First-principles data

When V4La11O26 [P-1] is calculated with r2SCAN (remark: the magnetic order is undecided), the maximum atomic magnetic moment μ_max is 0.36 μ_B, the net magnetization is 0.02 T and the energy change from FM to the most stable non-FM ordering is 0.0 meV per magnetic atom.

When Zr4Sr3BaO12 [Pm] is calculated with r2SCAN, the total magnetic moment per atom is 0.0 Bohr magnetons per atom.